Simulation summary

According to HLE17, AgPd3Sc2 (P4mm) has a density of states within about 0.2 eV of the Fermi level of 0.595 states/eV per atom.
At the HSE06 level, NiPd4Co3 (Pmm2) (uniaxially strained by -0.5% along [010]) shows a density of states within about 0.2 eV of the Fermi level of 0.389 states/eV per atom, a spin polarisation near the Fermi level of -48.94 % and a largest spin moment on one atom of 2.438 μB.
According to PBEsol, VTi2Si2C5 (P3m1) (+3% biaxial strain in the (11-20) plane, other dimensions held) has a density of states within about 0.2 eV of the Fermi level of 0.523 states/eV per atom, a spin polarisation near the Fermi level of 26.97 %, a largest spin moment on one atom of 0.314 μB and a mean in-plane stress, positive in tension of 11.78 GPa.
At the AM05 level, Co8Ir (I4/mmm) shows a density of states within about 0.2 eV of the Fermi level of 1.203 states/eV per atom, a spin polarisation near the Fermi level of -53.19 % and a largest spin moment on one atom of 1.727 μB.
According to GFN1-xTB (tight binding), Pt2S3 (R-3m) (at 1.5 GPa) has a density of states within about 0.2 eV of the Fermi level of 0.266 states/eV per atom.
At the r2SCAN level, delta-WN (P-6m2) (+4.5% shear strain between [0001] and [1-100]) shows a density of states within about 0.2 eV of the Fermi level of 0.510 states/eV per atom, a mean Fermi velocity of 6.941 10⁵ m/s, an energy relative to the unstrained cell of 7.403 meV/atom and a shear stress of 5.176 GPa.
At the WC level, AlW6Nb (P4/mmm) ((001) in-plane biaxial strain of +2.4%) shows a density of states within about 0.2 eV of the Fermi level of 0.816 states/eV per atom.
At the TPSS level, BaPdLiGa (R3m) shows a density of states within about 0.2 eV of the Fermi level of 0.763 states/eV per atom and a mean Fermi velocity of 3.411 10⁵ m/s.
At the r2SCAN level, Rh2RuHf3 (P4/mmm) (12 GPa) shows a density of states within about 0.2 eV of the Fermi level of 0.645 states/eV per atom.
At the LDA level, AlSe2 (P6_3/mmc) (remark: doubtful) shows a density of states within about 0.2 eV of the Fermi level of 0.370 states/eV per atom.
At the SCAN+rVV10 level, titanium (Pm-3n) shows a density of states within about 0.2 eV of the Fermi level of 1.568 states/eV per atom, a spin polarisation near the Fermi level of -27.71 % and a largest spin moment on one atom of 0.730 μB.
According to v2-sregTM, MoHf3N3 (R3m) (1.5 GPa) has a density of states within about 0.2 eV of the Fermi level of 0.704 states/eV per atom.
According to r2SCAN+SOC, MoOs3 (Pmmn) has a density of states within about 0.2 eV of the Fermi level of 0.760 states/eV per atom.
At the revTPSS level, Ni2Pd3PtSi3 (Amm2) ((001) in-plane biaxial strain of +1.5%) shows a density of states within about 0.2 eV of the Fermi level of 0.249 states/eV per atom.
At the PBEsol+SOC level, NiPt2Sc (I4/mmm) shows a density of states within about 0.2 eV of the Fermi level of 1.097 states/eV per atom, a largest spin moment on one atom of 0.371 μB and a largest orbital moment on one atom, in size of 0.031 μB.
According to r2SCAN, VTi3B4 (Cm) (uniaxially strained by -0.75% along [100]) has a density of states within about 0.2 eV of the Fermi level of 0.456 states/eV per atom, an energy relative to the unstrained cell of 0.811 meV/atom and a uniaxial stress, positive in tension of -3.096 GPa.